Simulation summary

bare Mo(110) versus α-cristobalite SiO2(101) with 4.9 NH2 per nm², initial uptake of MoCl5 after the inhibitor aniline (100 Pa; a full layer wherever it stays), precursor at 10 Pa; transition-state theory on optB88-vdW//r2SCAN+rVV10 (no better than guessing on published processes) (remark: r2SCAN+rVV10 missed its lab check on sticking probabilities; first steps on ideal surfaces, not a film's selectivity; the limits are for a further step that takes 1 s or no time; the slab has a lower form; this approach missed its lab check on selectivity); lower limit of log10 of the uptake rate on Mo(110) over that on aminated cristobalite (400 °C): -1.4; upper limit of log10 of the uptake rate on Mo(110) over that on aminated cristobalite (400 °C): 0.0